Calculated properties

With HSE06 hybrid DFT, we obtain for an interstitial H atom complexed with the C self-interstitial in 4H-SiC (4H polytype, charge 0, spin 1/2, about Cs symmetry, nucleus: C with 4 Si at 1.88 to 1.91 Å, 3.01 Å from the atom with the most spin, mean of 2 alike) a ¹³C hyperfine tensor eigenvalue with the smallest absolute value of 16.3 MHz, a middle principal component of the carbon-13 HFC tensor (ordered by magnitude) of 16.4 MHz, a ¹³C hyperfine tensor eigenvalue with the largest absolute value of 21.7 MHz and a core spin-polarisation contribution to the ¹³C Fermi contact term of -1.18 MHz.